{"formula": "monoclinic C7H5ONS", "sg": "P2_1, #4", "xc": "r2SCAN+rVV10", "energy spacing of the two uppermost valence bands [eV]": 0.00}